Calculated properties

We ran r2SCAN+rVV10 on NaCdOF in P4/mmm and found that its ρ<sub>calc</sub> is 5.65 g cm⁻³, its E<sub>hull</sub> (compound itself excluded from the hull) is 32 meV/atom and its cohesive energy is 3.67 eV per atom.
We ran r2SCAN+U on MnInO<sub>3</sub> in P6<sub>3</sub>cm and found that its bulk elastic modulus is 185 GPa.